DFT results

compound; system; theory; remark; ¹⁷O quadrupolar coupling constant C_Q [MHz]; ηQ
a-InGaZnO4 (low density, 5.24 g/cc); "O atom (bonded to 1 In, 1 Ga and 1 Zn; 2.63 Å from the defect) at interstitial H (charge +1; as a hydroxyl; nearest metals Ga at 2.4 Å, Zn at 2.5 Å, In at 2.9 Å, Zn at 2.9 Å and Zn at 3.0 Å)"; r2SCAN meta-GGA; "such values missed their lab check; a learned potential made the glass; includes a lasting rearrangement of the glass; the sign means little, as η is near 1"; -5.16; 0.92